PET-OMat-S (machine-learned potential) run on ReNi₇ (space group P6̄m2) finished: bulk elastic modulus = 230 GPa
PET-OMat-S (machine-learned potential) run on Ag₂MnSnS₄ (space group I4̄) finished: bulk elastic modulus = 53 GPa
DFT-PBEsol run on HgTa₂O₆ (space group P4₂/mnm) finished: bulk elastic modulus = 191 GPa
PET-OMat-S (machine-learned potential) run on IrNi5 (space group Cmmm) finished: bulk elastic modulus = 214 GPa
DFT-PBEsol run on Sn₂CdS₃ (space group Cmmm), Cmmm configuration finished: bulk elastic modulus = 66 GPa
PET-OMat-S (machine-learned potential) run on RbMgCrCl6 (space group P312) finished: bulk elastic modulus = 18 GPa
PET-OMat-S (machine-learned potential) run on ZrAlFe₃Co (space group R3m) (remark: not the ground state) finished: bulk elastic modulus = 108 GPa
DFT-PBEsol run on ordered NiIr₂Ga₀.₅Al₀.₅ (space group P4/mmm) finished: bulk elastic modulus = 260 GPa